Simulation summary

Calculations on the reaction Si-O + H2S → Si-SH + H-O of one molecule with one Si-O bond in a-HfSiO$_4$ (single typical site: bond length 1.62 Å, Si under attack with 4 O neighbors, departing O with 2 Si neighbors and a bond angle of 138°) with transition-state theory on r²SCAN+rVV10 (remark: not checked against measurements; a learned potential made the glass; no tunnelling or back reaction) yield a log10 of the pre-exponential factor in s⁻¹ at 25 °C, including the zero-point contribution of 14.2, a log10 of the pre-exponential factor in s⁻¹ at 400 °C, including the zero-point contribution of 13.3 and a log10 of the pre-exponential factor in s⁻¹ at 900 °C, including the zero-point contribution of 13.1. Calculations on H on the S site in stibnite Sb$_2$S$_3$ (substitutional on Wyckoff letter c (multiplicity 4), antimony coordination number 3, mean neighbour distance 2.75 Å) with HSE06 hybrid DFT yield a d$_{NN}$(H–Sb) at q = +1 of 1.73 Å, an off-centre displacement of the H atom at charge +1 of 0.83 Å, a d$_{NN}$(H–Sb) at q = -1 of 1.74 Å and an off-centre displacement of the H atom at charge -1 of 1.18 Å. With r2SCAN meta-GGA, we obtain for a vacancy of O next to a vacancy of O in HfZrO4 (space group Pc) (on the O site with 2 Hf + 1 Zr neighbours at a mean 2.11 Å and the O site with 2 Hf + 2 Zr neighbours at a mean 2.19 Å, net spin 0 μB at charge +2 and 1 μB at charge +1) (remark: a lower electronic state was found; the host also self-traps holes; such values missed their lab check) a PL band width W(0 K) for hole capture by the +1 state of 0.46 eV. Calculations on the reaction O-SiCl3* + H2O2 → O-SiCl2(OOH)* + HCl (co-reactant's ligand exchange; following O-H* + SiCl4 → O-SiCl3* + HCl; the grafted Si is bonded to one O of the surface) on α-cristobalite SiO2(101) with 4.9 single silanols per nm² (1.63 nm² cell) with r²SCAN+rVV10 yield a final length of the Si-O bond formed in the reaction of 1.66 Å and a final length of the H-O bond formed in the reaction of 0.96 Å. Calculations on the reaction Ru(EtCp)(dmpd)* + H* → Ru(dmpd)* + EtCpH* on Ru(10-11) (EtCpH: 1-ethylcyclopentadiene, dmpd: 2,4-dimethylpentadienyl) with harmonic transition-state theory on rev-vdW-DF2 (remark: this method missed its lab check on barriers; the path may rise further; only an estimate, as no saddle converged) yield a common logarithm of the rate constant of the forward reaction in s⁻¹ per site, at 200 °C and unit coverages of 1.1, a common logarithm of the rate constant of the forward reaction in s⁻¹ per site, at 300 °C and unit coverages of 3.4, a common logarithm of the rate constant of the forward reaction in s⁻¹ per site, at 400 °C and unit coverages of 5.0 and a log10 of the reverse rate constant in s⁻¹ at 300 °C, per site at unit coverages of -19.9. With HSE06 on r²SCAN geometries, we obtain for a Ga atom (bonded to 5 O; 3.61 Å from the defect) at an O vacancy holding one H (charge -1; as H on metal; the missing O was bonded to 2 In and 2 Ga; nearest metals Ga at 1.9 Å, In at 2.1 Å, In at 2.2 Å, Ga at 2.3 Å and Ga at 3.6 Å) in amorphous In-Ga oxide (In:Ga = 1:1) (remark: such values missed their lab check; a learned potential made the glass; metals trap two of the electrons, and in HSE06 such forms are almost never as stable as charge +1) a ⁷¹Ga quadrupolar coupling constant C_Q of 18.7 MHz. Calculations on a single Si vacancy in the near-interface region of SiO$_2$ on (111)-oriented Si (Δz = 3.8 Å into Si from interface 2, site with coordination 4 (all Si)) with HSE06 hybrid DFT (remark: one site in one model; one charge is only metastable; a nearby site is lower; a lower state of another sort isn't counted; includes a wider rearrangement of the stack; the defect moves or rebonds away from this site; this method missed its lab check; includes rebonding) yield a defect level for the vertical transition from charge +1 to 0, measured from the silicon valence band edge of 0.21 eV, an E$_{relax}$ after vertical transition (+1 → 0) of 0.55 eV and a total mass-weighted displacement, +1/0 of 12.9 amu^½ Å. Calculations on vacancy-mediated Pd diffusion in TaSi$_2$ (space group P6$_2$22, #180) (occupying the Ta lattice site, associated with a missing Ta atom) with r2SCAN meta-GGA (remark: this method missed its lab check; an upper bound) yield an activation energy for diffusion with a frozen-in vacancy concentration of 5.27 eV. With B3LYP-D4/C-PCM, we obtain for the fourth transition state in the aqueous cleavage of the Ge-N bond of GeF3-NH2 (a cluster model of the oxidised surface of a nitride of Ge) by OH⁻ (3 further explicit waters, etchant at 1 mol/L, associative path; at this point: Ge-N breaks) a Ge(central)–N(leaving) bond length of 2.911 Å and an imaginary-mode frequency ν$_i$ (magnitude) of 163 1/cm. With RPBE//rev-vdW-DF2, we obtain for Al(C$_2$H$_5$)Cl$_2$(ads) → Al(C$_2$H$_5$)Cl(ads) + Cl(ads) on Al-terminated NiAl(100) (remark: this method puts whole depositions too far uphill) a surface reaction energy ΔE, each adsorbate in its own cell of -0.03 eV. Calculations on the gas-phase dissociation Co(EtCp)F⁻ → Co(EtCp) + F⁻ with ωB97M-V//ωB97X-D3(BJ) (remark: not checked against measurements) yield a dissociation energy at 0 K of 3.26 eV. With HISS, we obtain for interstitial oxygen near the interfaces of a ZrO$_2$/SiO$_2$ bilayer dielectric on Si(001) (1.5 Å into the amorphous SiO2 from interface 3, the second interface of SiO2 with ZrO2, bonded to 1 O + 1 Si at charge 0, bonded to 2 Si at charge -2, Fermi level at the VBM of Si, against O2 molecules) (remark: one site in one model; not checked against measurements) a ΔH$_f$ (q = 0) of 0.92 eV. With r²SCAN+rVV10, we obtain for a free-standing Hf$_{0.5}$Zr$_{0.5}$O$_2$ slab (parent phase: monoclinic P21/c, orientation: (001), cation layers: 6) (alternate Hf and Zr planes, 2×1 cell, no passivation, 2 Sm for Hf and 1 V_O per 53 Å² of cell area, dopants just beneath the outermost cation layer of the face with the lower vacuum level before doping) (remark: this method missed its lab check; includes a rearrangement of a face with the dopants in the middle) a segregation energy from the film center, negative if favorable of 0.080 eV per Sm. With r²SCAN with half a core hole, we obtain for an O atom (neighbours Ga at 1.85 Å (which has 4 O), Ga at 1.94 Å (4 O), In at 2.14 Å (5 O)) in amorphous phase of In-Ga-Zn-O with 1:4:1 cation stoichiometry (quenched structure 6, no defects, broadening of 1 eV, energy axis shifted so the ZnO peak matches experiment) (remark: such values missed their lab check; a learned potential made the glass) an oxygen K-edge photoabsorption onset (defined by σ reaching 0.25 Mb) of 532.35 eV, an E$_{centroid}$ (O K-edge XAS, 528–548 eV) of 538.89 eV, an O K-edge XANES peak energy (peak 1 of 4) of 534.9 eV, an energy position of oxygen K-edge XANES peak 2 of 4 of 537.2 eV, an energy of the 3rd of 4 absorption maxima at the oxygen K edge of 541.8 eV and a position of the 4th of 4 absorption peaks at the O K edge of 547.0 eV. With rev-vdW-DF2, we obtain for Ru(Me-amd)(CO)2 adsorbed on Al/Ru-terminated RuAl(110) (Me-amd: N,N'-dimethylacetamidinate) a q$_{Bader}$(ads) of -1.28 e, a change in work function due to adsorption of one adsorbate per 1.77 nm² of -0.28 eV and a highest adsorbate normal-mode frequency (harmonic approximation) of 3035 1/cm. Calculations on the gas-phase reaction Si(OCH3)3(CH2CH2CH3) + cyclo[NHSiH2NHSiH2] → Si(OCH3)2(CH2CH2CH3)(NHSiH2NHSiH2OCH3) (second reactant: a molecular model of a silazane ring of two Si; surface modeled: silicon nitride) with transition-state theory with Eckart tunneling on PW6B95-D3(BJ)//ωB97X-D3(BJ) (remark: not checked against measurements; a structure keeps a stray imaginary mode; a lower saddle may exist) yield a log₁₀ of the rate coefficient in cm³ molecule⁻¹ s⁻¹ at 100 °C in the high-pressure limit of -19.9, a log₁₀ of the rate coefficient in cm³ molecule⁻¹ s⁻¹ at 200 °C in the high-pressure limit of -19.4, a log₁₀ of the rate coefficient in cm³ molecule⁻¹ s⁻¹ at 300 °C in the high-pressure limit of -19.0 and a log₁₀ of the rate coefficient in cm³ molecule⁻¹ s⁻¹ at 400 °C in the high-pressure limit of -18.7. With PBE0-D3(BJ)//ωB97X-D3(BJ), we obtain for the reactant complex of the gas-phase protolysis NbBr5 + (CH3)2NNH2 → Nb(CH3N(CH3)NH)Br4 + HBr (singlet) (remark: not checked against measurements) a ΔH_298 with respect to the isolated reactants of -101.1 kJ/mol. With rev-vdW-DF2, we obtain for HCOOH* → HCOO* + H* on Cp-precovered Ir(111) (1.9 Cp/nm²) (slab area 1.61 × 10⁻¹⁴ cm² per cell) (remark: this method missed its lab check on clean surfaces' barriers; the layer has a lower arrangement that the search missed; the clean surface's cell may differ in width) an E$_{TS}$(covered) − E$_{TS}$(clean), both relative to the gas phase of -0.10 eV. With r²SCAN+rVV10, we obtain for a short-circuited TiN(111)/Hf$_{0.5}$Zr$_{0.5}$O$_2$(001)/TiN(111) capacitor with a polar Pca2_1 film and Ti-terminated electrodes (8 cation planes thick, ordered alloy, rock-salt TiN strained to fit the film, abrupt single-domain model, polarization counted from cubic fluorite, with Sc in place of all the outermost cations and 1/2 O removed for each outermost cation at its top interface, polarized away from the top interface) (remark: not checked against measurements; the film became distorted at an interface) a P$_⊥$ (E = 0, mid-film structure, vs. cubic fluorite) of 38.3 μC/cm2, an electric displacement field at the center of the film of 34.1 μC/cm2, a mid-film ε$_⊥$ (vs. bulk clamped to the film's in-plane lattice) of 0.5 % and a bulk-averaged out-of-plane polar cation–anion offset Δz$_{bulk}$ of 0.29 Å. Calculations on Mg on the Si site next to Be on the Si site in 4H-SiC (Si(h)–Si(h) pair, M = 2 μB (q = 0), M = 1 μB (q = -1), metastable at q = -1) with r2SCAN meta-GGA (remark: the spin is unsure; such energies were too low in their lab check) yield an E$_{em}$ for electron capture at q = 0 (vertical, if radiative) of 1.97 eV, a vertical optical ionization energy, electron to the conduction band, initial charge state -1 of 2.38 eV, a vertical emission energy for recombination of a valence band hole with the defect in charge state -1 of 0.23 eV and a Franck-Condon photoionization energy for hole release from charge 0 of 0.64 eV. Calculations on F elimination from adsorbed SiF$_2$N(CH$_3$)$_2$ to adsorbed SiFN(CH$_3$)$_2$ on Si-terminated ZrSi$_2$(021) (lattice axes c < a < b) with harmonic transition-state theory on optB88-vdW//rev-vdW-DF2 (remark: the same calculation in rev-vdW-DF2 missed its lab check on barriers) yield a log10 k$_f$(200 °C) in s⁻¹ of -0.2, a log10 k$_f$(300 °C) in s⁻¹ of 2.0, a log10 k$_f$(400 °C) in s⁻¹ of 3.6 and a log10 of the reverse rate constant in s⁻¹ at 300 °C, per site at unit coverages of 3.7. With HSE06 ΔSCF on r²SCAN+rVV10 geometries, we obtain for a surface In atom (bonded to 3 As, and to C of the adsorbate; 0.1 Å below the adsorbate-free surface's top heavy atom) beside the adsorbed product of the step AlMe3 → AlMe2* + Me* on InAs(110) (clean surface) (at a coverage of 0.64/nm²) (remark: its lab check passed, but had no case like this; the product may have lower forms) a ΔE$_B$(In 3d5/2) relative to the substrate line of -0.26 eV. With r2SCAN meta-GGA, we obtain for an O atom (bonded to 2 In, 1 Ga and 1 Zn; 2.91 Å from the defect) at an O vacancy holding one H (charge -1; as H on metal; the missing O was bonded to 1 In, 1 Ga and 1 Zn; nearest metals Zn at 1.7 Å, In at 1.9 Å, Ga at 2.3 Å, Ga at 2.6 Å and Ga at 3.1 Å) in amorphous InGaZnO$_4$ (remark: such values missed their lab check; a learned potential made the glass; it may ionize in a larger cell; metals trap two of the electrons, and in HSE06 such forms are almost never as stable as charge +1) a ¹⁷O quadrupolar coupling constant C_Q of -1.59 MHz and a quadrupolar asymmetry of 0.77. Calculations on the reaction MoCp2Cl2(g) + 5/4 NH3(g) → Mo(s) + 7/4 CpH(g) + 5/4 HCN(g) + 2 HCl(g) with CCSD(T) with measured sublimation enthalpies yield a reaction enthalpy at 298 K of 2.74 eV.